Computed values

## silicon (111) surface strained by +2.5% with hydrogen on two-thirds of its sites and iodine on the rest
r²SCAN results
ionisation potential: 5.08 eV
E_vac − E_CBM: 4.50 eV